{"compound": "amorphous InGaZnO4 of low density (4.75 g/cm³)", "system": "O atom (bonded to 1 In, 1 Ga and 2 Zn at 1.87 to 2.23 Å), defect-free, quenched sample 1", "method": "r2SCAN", "remark": "such values missed their lab check; a learned potential made the glass", "¹⁷O NMR quadrupolar coupling parameter C_Q [MHz]": 3.28, "EFG asymmetry parameter η": 0.44}